DFT results

| formula | space group | functional | bulk modulus [GPa] |
|---|---|---|---|
| Mg3 P4 Ru5 | #6 | r2SCAN | 173 |